[optB88-vdW] ZnSnSSe (space group P2/m): energy of formation = -0.5 eV per atom
[MACE-MPA-0 (machine-learned potential)] Mo1 Pd3 Zn2 (space group P4/mmm): bulk modulus = 167 GPa
[AM05] Ta2Nb4Mo3W3 (space group I4/mmm): energy of formation = -0.1 eV per atom
[PET-OMat-S (machine-learned potential)] Mg1 Pb2 S4 Sn1 (space group C2/m): bulk modulus = 53 GPa